DFT results

| Crystal | Space group | Case | Theory | Remark | Number of unpaired electrons in the +3 charge state | Number of unpaired electrons in the 0 charge state | Number of unpaired electrons in the -1 charge state |
|---|---|---|---|---|---|---|---|
| Sr5Ge2N6 | C2/c | Ge on N's site, site 8f at 0.22 0.07 0.44 | r2SCAN with HSE06 band edges | further charges may be stable | 0.00 | 1 | 0.00 |